manganese nickel nitride (Mn3NiN) [#115] / PBEsol / transverse speed of sound in a polycrystal 3.583 km/s / elastic Debye temperature 543.0 K
Ca4Zn4Si3Ge [#44] / PET-OMat-S (machine-learned potential) / transverse speed of sound in a polycrystal 3.033 km/s / elastic Debye temperature 359.1 K